First-principles data

According to DFT-PBEsol, Li4PbSb2 (space group No. 166) (remark: doubtful) has an average high-frequency dielectric constant of 19.15 and an orientationally averaged refractive index in the long-wavelength limit of 4.376.
According to DFT-PBEsol, LiAgAl2Se4 (space group No. 121) (+3.6% shear deformation between [110] and [001]) has a theoretical band gap of 1.5 eV.
According to r²SCAN+rVV10+SOC, TaVSn2 (space group No. 107) has a density of states within about 0.2 eV of the Fermi energy of 0.781 states/eV per atom and a mean Fermi velocity ⟨v_F⟩ of 3.105 10⁵ m/s.
At the PET-OMat-S (machine-learned potential) level, AgAuIn2S4 (space group No. 82) shows an enthalpy of formation of -0.4 eV/atom.